Calculations on RuV$_{3}$Hf$_{2}$ in R$\bar{3}$m, no. 166 with r2SCAN yield a unscreened plasma energy of free electrons of 3.31 eV, a least unscreened plasma energy over polarisations of 3.12 eV, a lowest plasmon of 9.31 eV, a plasmonic quality −ε1/ε2 at 633 nm of 0.27, a sunlight absorbed by an opaque piece of 36 % and a daylight through a 10 nm film of 14 %. Calculations on YPd14In in P4/mmm with r2SCAN yield a unscreened plasma energy of free electrons of 3.91 eV, a least unscreened plasma energy over polarisations of 3.41 eV, a plasmonic quality −ε1/ε2 at 633 nm of 0.56, a sunlight absorbed by an opaque piece of 33 %, a daylight through a 10 nm film of 26 % and a width of hyperbolic range of 0.00 eV. Calculations on In$_{5}$Y$_{4}$ in P6$_{3}$/mcm, no. 193 with r2SCAN yield a unscreened plasma energy of free electrons of 2.71 eV, a least unscreened plasma energy over polarisations of 2.33 eV, a lowest plasmon of 12.42 eV, a plasmonic quality −ε1/ε2 at 633 nm of 0.38, a sunlight absorbed by an opaque piece of 36 % and a daylight through a 10 nm film of 25 %. With r2SCAN, we obtain for Rh$_{4}$ZrSc$_{3}$ in R$\bar{3}$m, no. 166 a unscreened plasma energy of free electrons of 4.95 eV, a least unscreened plasma energy over polarisations of 4.88 eV, a lowest plasmon of 11.13 eV, a plasmonic quality −ε1/ε2 at 633 nm of 0.29, a sunlight absorbed by an opaque piece of 44 % and a daylight through a 10 nm film of 42 %. Calculations on La8In2Bi in C2/m with r2SCAN yield a unscreened plasma energy of free electrons of 2.08 eV, a least unscreened plasma energy over polarisations of 1.89 eV, a lowest plasmon of 10.09 eV, a plasmonic quality −ε1/ε2 at 633 nm of 0.42, a sunlight absorbed by an opaque piece of 36 % and a daylight through a 10 nm film of 24 %. With r2SCAN, we obtain for PbEu in P4/mmm, no. 123 a unscreened plasma energy of free electrons of 4.28 eV, a least unscreened plasma energy over polarisations of 1.65 eV, a lowest plasmon of 11.98 eV, a plasmonic quality −ε1/ε2 at 633 nm of 0.23, a sunlight absorbed by an opaque piece of 41 % and a daylight through a 10 nm film of 34 %. With r2SCAN, we obtain for TbNiIn2 in Cmcm a unscreened plasma energy of free electrons of 3.68 eV, a least unscreened plasma energy over polarisations of 3.13 eV, a lowest plasmon of 12.80 eV, a plasmonic quality −ε1/ε2 at 633 nm of 0.02, a sunlight absorbed by an opaque piece of 45 % and a daylight through a 10 nm film of 26 %. With r2SCAN, we obtain for ZrSc$_{2}$N$_{2}$ in R$\bar{3}$m, no. 166 a unscreened plasma energy of free electrons of 2.56 eV, a least unscreened plasma energy over polarisations of 1.23 eV, a lowest plasmon of 14.13 eV, a plasmonic quality −ε1/ε2 at 633 nm of 0.20, a sunlight absorbed by an opaque piece of 43 % and a daylight through a 10 nm film of 36 %. Calculations on BiAu$_{2}$Mg$_{2}$ in P4/mbm, no. 127 with r2SCAN yield a unscreened plasma energy of free electrons of 7.10 eV, a least unscreened plasma energy over polarisations of 6.29 eV, a lowest plasmon of 10.68 eV, a plasmonic quality −ε1/ε2 at 633 nm of 0.30, a sunlight absorbed by an opaque piece of 24 % and a daylight through a 10 nm film of 15 %. With r2SCAN, we obtain for Mo$_{2}$SbS$_{2}$ in P2$_{1}$/m, no. 11 a unscreened plasma energy of free electrons of 2.69 eV, a least unscreened plasma energy over polarisations of 1.30 eV, a lowest plasmon of 21.70 eV, a sunlight absorbed by an opaque piece of 59 %, a daylight through a 10 nm film of 32 % and a width of hyperbolic range of 0.25 eV. Calculations on PtLaAs in P6$_{3}$/mmc, no. 194 with r2SCAN yield a unscreened plasma energy of free electrons of 1.60 eV, a least unscreened plasma energy over polarisations of 1.20 eV, a lowest plasmon of 13.39 eV, a sunlight absorbed by an opaque piece of 55 %, a daylight through a 10 nm film of 32 % and a width of hyperbolic range of 0.00 eV. Calculations on BiAu$_{3}$Ca$_{2}$ in Pmm2, no. 25 with r2SCAN yield a unscreened plasma energy of free electrons of 4.98 eV, a least unscreened plasma energy over polarisations of 4.37 eV, a lowest plasmon of 2.10 eV, a width of clear window above plasmon of 0.00 eV, a plasmonic quality −ε1/ε2 at 633 nm of 0.15 and a sunlight absorbed by an opaque piece of 43 %. With r2SCAN, we obtain for Ga$_{4}$Zn$_{2}$Ta in I4/mmm, no. 139 a unscreened plasma energy of free electrons of 6.43 eV, a lowest plasmon of 14.90 eV, a sunlight absorbed by an opaque piece of 38 %, a daylight through a 10 nm film of 29 %, a width of hyperbolic range of 0.00 eV and a mean interband ε2 from 800 to 2500 nm of 30. Calculations on BiSn$_{2}$Ba$_{2}$ in Cmmm, no. 65 with r²SCAN+rVV10 yield a unscreened plasma energy of free electrons of 3.00 eV, a least unscreened plasma energy over polarisations of 2.48 eV, a lowest plasmon of 10.31 eV, a sunlight absorbed by an opaque piece of 54 %, a daylight through a 10 nm film of 29 % and a width of hyperbolic range of 0.00 eV. With r2SCAN, we obtain for Y2Au2Sn3 in Cmcm a unscreened plasma energy of free electrons of 2.96 eV, a least unscreened plasma energy over polarisations of 2.38 eV, a lowest plasmon of 13.05 eV, a plasmonic quality −ε1/ε2 at 633 nm of 0.33, a sunlight absorbed by an opaque piece of 38 % and a daylight through a 10 nm film of 20 %. With r2SCAN, we obtain for HfAu2Zn in P4/mmm a unscreened plasma energy of free electrons of 6.57 eV, a least unscreened plasma energy over polarisations of 5.42 eV, a lowest plasmon of 12.29 eV, a plasmonic quality −ε1/ε2 at 633 nm of 1.1, a sunlight absorbed by an opaque piece of 34 % and a daylight through a 10 nm film of 44 %.